Simulation summary

compound, space group, case, method, remark, result
aqueous complexation of [Co(C3H2O4)(H2O)4]⁺ by C3H2O4²⁻ yielding [Co(C3H2O4)2(H2O)2]⁻ + 2 H2O, -, "ligand, in any protonation state: malonate", ωB97M-V/SMD//B3LYP-D4 with 12 explicit outer waters, this method missed its lab check; the method's mean absolute error on like measurements is 2.5 log units; a structure keeps a stray imaginary mode, log10 of the binding constant at 25 °C 7.2; standard Gibbs energy of reaction at 25 °C -41.1 kJ/mol
HfZrO4, Pc, "C on O's site next to W on Hf's site, polar orthorhombic phase, Hf and Zr in alternate (001) planes, charge +1, spin 1/2, on the O site with 2 Hf and 1 Zr at a mean 2.11 Å, about C1 symmetry, nucleus: Zr with 6 O at 2.03 to 2.26 Å and 1 C at 2.36 Å, 2.36 Å from the atom with the most spin", HSE06, hardly checked against measurements for such a metal; this charge is never the stable one; the isotropic part is numerically unsure by about 3 MHz; the isotropic part lacks core polarization, isotropic ⁹¹Zr hyperfine coupling a 3.45 MHz
CoSi2, "Fm-3m, cubic", "Cu randomly substituted for Co, 2.9 per 100 lattice sites, or 9% of the Co sites", r²SCAN on PBEsol geometries, -, rough share of the projected density of states at the Fermi level (on Co) 74 %; rough share of the projected density of states at the Fermi level (on Si) 23 %; rough share of the projected density of states at the Fermi level (on Cu) 3 %
W replacing Sc at the coincidence interface between Al3Sc(111) and Ru(0001), -, "one solute atom per 0.87 nm², matched at 3:13 surface cells, rotated by 16.1°, Ru strained by 2.7% and 2.7%", r²SCAN, "not checked against measurements; an idealized interface, with no sites tried inside the Ru", segregation energy from a substitutional site in bulk Al3Sc (negative if bound) (most stable site) -1.27 eV
clean RuAl(110) slab, -, "C atom (bonded to H and 2 C, and to Al and Ru of the surface; one of 2 alike) of intact adsorbed (benzene)(1,3-cyclohexadiene)ruthenium, coverage 1.00 per nm²", r²SCAN on r²SCAN+rVV10 geometries, "partly dissociated, with a bond stretched by over 18%; at best metastable, as a reacted form is lower", "Bader charge of C (ground state) -0.36 e; Bader charge of C (with the core hole, counting its charge) -1.21 e; adsorbate's gain of Bader electrons with the core hole (which overstates the charge transfer) 0.86"
hydroxylated (001) surface of monoclinic HfO2 with 7.6 bridging OH groups per nm², -, "reacted XeF2 (split into Xe (with no bond to the surface) and 2 × F (on Hf)), coverage 0.95 per nm²", r²SCAN on r²SCAN+rVV10 geometries, other products may be lower, shift of the vacuum level by the adsorbate (relative to the adsorbate-free surface) -0.16 eV
Ti(OiPr)4 adsorbed on amorphous Al2O3 with 7.2 F per nm², -, "coverage 0.45 per nm², intact", ωB97M-V//r²SCAN+rVV10, "not checked against measurements; one small patch, and a learned potential made the glass; the surface is metastable, as it has a lower form; a bond of the surface opens", adsorption energy (negative if bound) -3.07 eV
fully Cl-covered Si(111) (one terminal Cl per top Si), -, "F atom (bonded to Si of the surface; F-surface Si 1.57 Å; one of 2 alike) of reacted ClF3 (split into Cl (on Si), 2 × F (on Si) and Cl2FSi (with Cl2Si from the slab, with no bond to the surface)), coverage 0.87 per nm²", PBEsol ΔSCF on r²SCAN+rVV10 geometries, other products may be lower, "core-level F 1s binding energy (from the vacuum level of the adsorbate-free surface, calibrated to one measured line) 692.53 eV"